Computed values

## Sr8Zn4Ta3SbO20F4 [P1], (101) surface
r2SCAN+rVV10 results
remark: perhaps lowered by a distortion
surface energy per unit area: 1.21 J/m²

## chalcopyrite copper gallium selenide, (102) surface
r²SCAN results
surface energy per unit area: 0.48 J/m²

## LaZr2N4 [Fd-3m], (110) surface
r²SCAN results
surface energy per unit area: 1.02 J/m²

## orthorhombic Cs2Zn3S4 [#72], (112) surface
r²SCAN results
surface energy per unit area: 0.36 J/m²